| crystal | space group | case | theory | remark | electron affinity [eV] |
|---|---|---|---|---|---|
| PtSnMoS₆ | P312, trigonal | sheet, 2 monolayers | r²SCAN+rVV10 | - | 5.59 |
| SrCuP | P-6m2, hexagonal | (11-20) surface, d_slab = 14.1 Å | hybrid DFT (HSE06) | doubtful | 2.73 |
| Cs₂In₂As₂O | C2/m, monoclinic | (010) surface, d_slab = 4.3 Å | AM05 | - | 1.16 |
| weissbergite (thallium antimony disulfide) | - | (001) surface, d_slab = 11.2 Å | DFT (LDA) | - | 3.82 |
| CsTlTeSe2 | C2/m | (010) surface, 8.1 Å film | MS1 | - | 3.53 |
| RhAsTe | P213 | (001) surface, 15.4 Å film | HSEsol | - | 4.70 |
| RbMgBi | P4/nmm, tetragonal | (100) surface, d_slab = 4.9 Å | hybrid DFT (HSE06) | - | 1.88 |
| ordered Cd₀.₂₅Hg₀.₇₅Se₀.₅Te₀.₅ | R3m, rhombohedral | (11-20) surface, d_slab = 6.7 Å | DFT-PBEsol | - | 4.27 |
| lanthanum pyrosilicate (La₂Si₂O₇) | C2/m, monoclinic | (110) surface, d_slab = 11.4 Å | DFT (r2SCAN) | - | 1.01 |
| Ba₂Sr₂P₂O | I4/mmm, tetragonal | (100) surface, d_slab = 12.1 Å | hybrid DFT (HSE06) | - | 2.08 |
| ordered BiSbS₁.₅Te₁.₅ | P2/m, monoclinic | sheet, 3 monolayers | TASK | - | 4.36 |
| ordered Cd₀.₂₅Zn₀.₇₅Se₀.₅Te₀.₅ | P3m1, trigonal | (11-20) surface, d_slab = 8.4 Å | DFT (LDA) | - | 3.97 |
| SrSnS₂ | Cm, monoclinic | (010) surface, d_slab = 11.7 Å | hybrid DFT (HSE06) | - | 2.07 |
| SnAt₂ | P6₃mc, hexagonal | sheet, 1-layer-thick film | rVV10 | - | 4.08 |
| ZrSn₃S₇Se | Pm, monoclinic | sheet, 2 monolayers | HLE17 | - | 7.07 |
| Cu2HfS2Se | C2/m | (001) surface, 6.6 Å film | DFT-PBEsol | - | 3.90 |